Compound	Case	Functional	Remark	E(singlet) − E(triplet) [eV]
gaseous WCl4	name: tungsten tetrachloride	B2GP-PLYP-D3(BJ)//ωB97X-D3(BJ)	the singlet is spin-contaminated, so the true gap is probably about twice this	0.33